First-principles data

Task: estimate the rev-vdW-DF2 result for H$_{2}$O/Ru(0001) precovered with cod at a density of 1.3 nm⁻² (1.59 nm² cell, cod: 1,5-cyclooctadiene).
Answer: net Bader charge of the adsorbate -0.02 e, work function shift upon adsorption -0.11 eV and highest-frequency harmonic mode of the adsorbate 3526 cm-1